Simulation summary

[DFT-r2SCAN] germanium (space group Fd-3m) substitutionally doped with lead to 3.4×10²⁰ atoms/cm³ (0.781 atomic percent), periodic array of neutral dopants, at the undoped r2SCAN lattice, no spin-orbit coupling, conduction band edge taken at L (remark: not checked against measurements): impurity scattering potential for electrons (rms matrix element times cell volume) at q = 0.96 Å⁻¹ and 0.02 eV from the conduction band edge = 39 eV Å³
[DFT-HSE06] bixbyite Y2O3, (Zr(Y) + Hf(Y)) complex, charge +1, spin 1/2, on the Y site with 6 O at a mean 2.28 Å and the Y site with 6 O at a mean 2.28 Å, about C1 symmetry, nucleus: O with 1 Hf at 2.09 Å, 1 Zr at 2.21 Å and 2 Y at 2.37 to 2.44 Å, 2.21 Å from the atom with the most spin: atomic p spin population ρp (PAW sphere) = 0.013 electrons
[r2SCAN+rVV10] one F atom on free-standing monolayer 1H-WSe2 with one Se vacancy in the upper face, where it lands from below: elevation above the sheet's mid-plane = -3.49 angstrom, Bader charge q on the F atom = -0.60 e, local magnetic moment of F (PAW sphere) = 0.24 μ_B, closest F···Se contact distance between guest and sheet = 2.02 angstrom, maximum atomic displacement in the sheet = 0.06 angstrom, net spin moment = 1 μ_B
[DFT-PBEsol] SiC in P63mc, 6H polytype, in shear on (0001) along [2-1-10], other stresses relaxed: Cauchy shear stress at 21% shear strain = 26.7 GPa, Cauchy shear stress at 24.5% shear strain = 28.7 GPa, Cauchy shear stress at 28% shear strain = 29.5 GPa, Cauchy shear stress at 29.8% shear strain = 29.4 GPa
[DFT-r2SCAN] amorphous gallium zinc oxide with an atomic Ga:Zn ratio of 1:5, O atom (bonded to 4 Zn; 2.97 Å from the defect) (the higher in coupling of 2 such) at an O vacancy with one H 2.3 Å away (charge -1; as H on metal; the missing O was bonded to 1 Ga and 3 Zn; the metals nearest to the vacant site are Zn at 1.3 Å, Ga at 1.5 Å, Zn at 2.0 Å, Zn at 2.4 Å and Zn at 3.5 Å) (remark: such values missed their lab check; a learned potential made the glass; metals trap two of the electrons, and in HSE06 such forms are almost never as stable as charge +1): nuclear quadrupole coupling constant C_Q of ¹⁷O = 3.54 MHz, quadrupolar asymmetry parameter ηQ = 0.43
[DFT-r2SCAN] melt-quenched amorphous InGaZnO4 (quench rate 3 K/ps), 11 non-hydroxyl O atoms (those within 4 Å of the defect) at interstitial H (charge -1; as a hydroxyl; nearest metals Zn at 2.5 Å, In at 2.6 Å, In at 2.7 Å, In at 2.7 Å and In at 2.7 Å) (remark: not checked against measurements; a learned potential made the glass; metals trap two of the electrons, and in HSE06 such forms are almost never as stable as charge +1; includes a lasting rearrangement of the glass; without the cell's charged background, about 0.2 eV higher per unit of positive charge): mean initial-state ΔEB(O 1s) relative to the same atoms with no defect = -0.03 eV
[DFT-r2SCAN] amorphous gallium zinc oxide with an atomic Ga:Zn ratio of 1:2, Ga atom (bonded to 4 O; 3.31 Å from the defect) at an O vacancy (charge +2; the missing O was bonded to 3 Zn; nearest metals Zn at 2.1 Å, Zn at 2.7 Å, Zn at 2.7 Å, Ga at 3.2 Å and Zn at 3.3 Å) (remark: such values missed their lab check; a learned potential made the glass; includes a lasting rearrangement of the glass): ⁷¹Ga quadrupolar coupling constant C_Q = 19.8 MHz, quadrupolar asymmetry parameter ηQ = 0.46
[r2SCAN+rVV10//rev-vdW-DF2] reaction TaH3(NH3)Cp2* → TaH3Cp2* + NH3* on N-terminated ε-TaN(10-11) (remark: this method puts whole depositions too far uphill; an adsorbate's ring lies on the surface, and has nearly left its metal): ΔEr (each adsorbed species calculated separately) = -1.65 eV
[rev-vdW-DF2] clean (110) facet of RuO2, ordered monolayer of the amine C8H19N (R-NH2 → RNH2*, R = octyl), 5.1 molecules per nm², 2 per cell (remark: not checked against measurements; r2SCAN+rVV10's magnetism here may be an artefact; without spin, though the layer may be magnetic): energy change per molecule on reaction of the gas with the uncoated surface (negative if energy is released) = -1.96 eV, SAM formation energy per area vs the unfunctionalized surface and gas-phase precursor (favorable when negative) = -10.0 eV/nm²
[DFT-PBEsol] perovskite BaZrO3 with 1 Al for Zr and 1 Nb for Zr in 8 formula units, lowest arrangement found, stress-free, space group Pm-3m, pseudocubic axes a ≤ b ≤ c (remark: the same calculation in r2SCAN+rVV10 missed its lab check; its symmetry isn't settled): soft-mode frequency along the a axis = 87 cm-1, soft phonon frequency for polarization along b = 87 cm-1, soft-mode frequency ωs in the c direction = 87 cm-1, a-axis soft-mode contribution normalized to the a-axis ionic dielectric constant = 0.68, fraction of the b-axis ionic permittivity due to the soft mode = 0.68, soft-mode fraction of the ionic dielectric constant along c = 0.68
[r2SCAN ΔSCF on r2SCAN+rVV10 geometries] clean m-HfO2(-111), surface Hf atom (bonded to 6 O, and to Cl of the adsorbate; 1.3 Å below the adsorbate-free surface's top heavy atom; one of 4 alike) beside the adsorbed product of the step ZrCl4 → ZrCl3* + Cl*, coverage 0.76 per nm² (remark: its lab check passed, but had no case like this; its calibration, in a metal, may not carry over; the product may have lower forms; less sure for a transition metal in a compound): Hf 4f7/2 core-level binding energy (CLBE, from the surface's pre-adsorption vacuum level, aligned to one measured peak) = 21.74 eV
[RPBE//rev-vdW-DF2] reaction Mo(CH2CHCH2)Cp(CO)2* → Mo(CH2CCH2)Cp(CO)2* + H* on Mo(321) precovered with 10.8 NH per nm², 1.67 nm² cell (remark: an adsorbed state may be short-lived; it may split as it lands; the reactant is unbound in this method, so this means little): intrinsic activation energy of the surface step, from the adsorbed reactant = 1.54 eV
[RPBE on r2SCAN geometries] C1 Ta1 in Fm-3m, vacancy-mediated migration of Bi, on Ta's site, paired with a vacancy of Ta, rich limits set by the pure elements or spontaneous vacancies, ignoring other compounds (remark: the same calculation in r2SCAN missed its lab check; a saddle isn't fully relaxed; diffusion in real samples may be far faster): Q with thermal equilibrium vacancies (Ta-rich limit) = 7.12 eV, Q with thermal equilibrium vacancies (C-rich limit) = 6.70 eV
[r2SCAN+rVV10] (101) face of α-cristobalite (SiO2) bearing 4.9 single silanols (≡Si–OH) per square nanometre, reaction O-Sn(OMe)3* + H2O → O-Sn(OH)(OMe)2* + MeOH (co-reactant's ligand exchange; following O-H* + Sn(OMe)4 → O-Sn(OMe)3* + MeOH; the grafted Sn is bonded to one O and one OH of the surface), 1.63 nm² cell: ZPE(TS) − ZPE(adsorbed reactants) = -0.08 eV, ZPE(TS) − ZPE(separated reactants) = 0.02 eV, zero-point correction to the adsorption energy of the unreacted molecule = 0.10 eV, zero-point energy correction to the reaction energy (separated reactants to separated products) = 0.05 eV
[DFT-r2SCAN] monoclinic (P21/c) Hf0.5Zr0.5O2 with Tb on 18.8% of the cation sites and compensating vacancies on 4.69% of the O sites, stress-free, one quasi-random Hf13Zr13Tb6O61 cell (remark: not checked against measurements): shortest cell edge in the pseudocubic setting = 5.212 angstrom, intermediate axis length of the pseudocubic unit cell = 5.235 angstrom, longest pseudocubic lattice constant = 5.356 angstrom
[PBEsol ΔSCF on r2SCAN+rVV10 geometries] bare Ta(110) surface, C atom (bonded to 3 H and Si; one of 3 alike) of intact adsorbed SiMe3Cl, coverage 0.81 per nm² (remark: its lab check passed, but had no case like this; at best metastable, as a reacted form is lower; the hole is probably overscreened in this small cell; a charge-transfer final state, so the main line may lie higher): C 1s core-level binding energy (CLBE, Fermi-level reference, aligned to one measured peak) = 285.05 eV
[CCSD(T)//ωB97X-D3(BJ)] the gas-phase dissociative electron attachment e⁻ + ZnMe(NC4H8) → ZnMe + NC4H8⁻, ligand: pyrrolidino (remark: not checked against measurements): 0 K thermochemical threshold energy = 2.57 eV
[PBEsol ΔSCF on r2SCAN+rVV10 geometries] clean (111) facet of bixbyite-structured In2O3, C atom (bonded to 3 H and N; C-N 1.44 Å) of intact adsorbed HfCp(NMe2)3, coverage 0.56 per nm² (remark: its lab check passed, but had no case like this; at best metastable, as a reacted form is lower): C 1s core-level binding energy (CLBE, from the surface's pre-adsorption vacuum level, aligned to one measured peak) = 290.46 eV
[ωB97M-V without VV10//ωB97X-D3(BJ)] gaseous Nb(tBu)F4, name: (tert-butyl)tetrafluoroniobium: permanent electric dipole moment = 2.94 D
[DFT-r2SCAN] W in Im-3m, ordered alloy with Mn substituting for 1 of 16 W atoms, neutral W15Mn cell of symmetry Pm-3m: average lattice parameter a referred to the host unit cell = 3.157 angstrom, μ(Mn) = 3.01 μ_B
[binary-encounter-Bethe (BEB) theory on G0W0 levels//ωB97X-D3(BJ)] gaseous WI3, name: tungsten triiodide (remark: not checked against measurements): maximum total electron-impact ionization cross section = 22.5 Å², E(σ_max) for electron-impact ionization = 54 eV
[r2SCAN on HSE06 geometries] antiferrodistortive SrTiO3, Tc(Ti) center, charge -1, spin 1, about C2h symmetry, nucleus: O with 2 Ti at 1.91 to 2.00 Å and 2 Sr at 2.65 to 2.71 Å, 4.42 Å from the atom with the most spin, mean of 4 alike (remark: some of the distortion may be the host's own): electric quadrupole interaction constant eQV_zz/h of O-17 = -0.85 MHz, net spin within the atom's Voronoi cell = 0.001 electrons
[r2SCAN+rVV10] (001)-oriented polar orthorhombic Hf0.5Zr0.5O2 (space group Pca2_1) between short-circuited (111)-oriented silver electrodes, 8 cation planes thick, ordered alloy, fcc Ag strained to fit the film, abrupt single-domain model, polarization counted from cubic fluorite, polarized from bottom to top, with one O moved from the film's outermost layer into the electrode at the top interface, one per 79 Å², neutral cell (remark: not checked against measurements): shortest vacancy–Zr distance after geometry optimization = 1.86 angstrom, shortest vacancy–O distance after geometry optimization = 1.83 angstrom, shortest vacancy–Hf distance after geometry optimization = 2.01 angstrom, shortest vacancy–Ag distance after geometry optimization = 2.32 angstrom, optimised nearest-neighbour separation of the displaced oxygen from silver = 2.22 angstrom
[r2SCAN+rVV10] a 6-layer stack of WSe2 in AbA BcB CaC BcB CaC BcB stacking, sites lettered from the bottom, anions in capitals (remark: not checked against measurements): contribution of layer 6 from the bottom to the valence band maximum = 4 %, E_CBM(0.56 Γ→K) − E_vac (top side) = -3.806 eV, CBM weight on layer 1 from the bottom = 11 %, CBM weight on layer 2 from the bottom = 22 %, CBM weight on layer 3 from the bottom = 23 %, CBM weight on layer 4 from the bottom = 26 %
[r2SCAN+rVV10] S2 W1 in P63/mmc, 2H polytype, in tension along [2-1-10], other stresses relaxed (remark: the structure may change to another form before the highest stress): smallest tungsten–sulfur separation at maximum stress between atoms that were neighbours at zero strain = 2.34 angstrom, longest W-S distance at maximum stress among pairs that are neighbours in the undeformed lattice = 2.53 angstrom
[DFT-r2SCAN] amorphous InGaZnO_x (In/Ga/Zn molar ratio 2/1/2), O atom (bonded to 2 In and 1 Zn; to 3 In and 1 Zn without the defect; 3.62 Å from the defect) at an O vacancy (charge 0; the missing O was bonded to 2 In and 2 Ga; nearest metals In at 1.9 Å, Ga at 2.1 Å, Ga at 2.2 Å, In at 2.4 Å and Zn at 2.9 Å) (remark: such values missed their lab check; a learned potential made the glass; it may ionize in a larger cell): nuclear quadrupole coupling constant C_Q of ¹⁷O = 5.07 MHz, quadrupolar asymmetry parameter ηQ = 0.26
[harmonic transition-state theory on RPBE//rev-vdW-DF2] O2* → 2 O* on Me-amd-precovered Ir(111) (2.5 Me-amd nm⁻²), 1.61 nm² cell, Me-amd: N,N'-dimethylacetamidinate (remark: any barrier to entering the layer is left out): log10 of the unblocked reaction probability per gas-surface encounter at 300 °C (no blocking by the layer) = 0.0
[rev-vdW-DF2//r2SCAN+rVV10] hydroxylated rutile SnO2(110) with 4.7 on-top OH and 4.7 bridging OH per square nanometre, reaction O-SnCl3* + H2O → O-SnCl2(OH)* + HCl (co-reactant's ligand exchange; following O-H* + SnCl4 → O-SnCl3* + HCl; the grafted Sn is bonded to one O and one OH of the surface), 1.29 nm² cell (remark: not checked against measurements; sensitive to the slab's thickness): E_ads of the unreacted molecule (negative = bound) = -0.63 eV, energy change on going from the separated reactants to the separated products = 0.51 eV, E_rxn at the most stable site found (separated products vs. separated reactants) = 0.33 eV, ΔE_rxn from the separated reactants to the adsorbed products, prior to desorption = 0.20 eV, desorption energy of the gas-phase product = 0.31 eV
[DFT-HSE06] monoclinic-phase ZrO2 (P21/c) with 1.56% of anion sites occupied by S, stress-free, Zr32O63S cell (remark: not checked against measurements): direction-averaged optical permittivity = 4.63
[optB88-vdW//rev-vdW-DF2] Rh(cyclo[CCHCHCHCH]) adsorbed on Al/Rh-terminated RhAl(110) precovered with 3.0 Cl per nm², 1.01 nm² cell (remark: the same calculation in rev-vdW-DF2 missed its lab check on clean surfaces; it binds differently on the clean surface): E_ads − E_ads(clean surface), positive if weaker = -0.30 eV
[ωB97M-V without VV10//ωB97X-D3(BJ)] gaseous ScCl2(NHtBu), name: (tert-butylamido)dichloroscandium (remark: not checked against measurements): average static electronic dipole polarizability = 18.1 Å^3
[RPBE//rev-vdW-DF2] CHNC adsorbed on RuAl(110) exposing both Al and Ru atoms (remark: the same calculation in rev-vdW-DF2 missed its lab check): formation energy relative to CH4(g), NH3(g) and H2(g) = 4.15 eV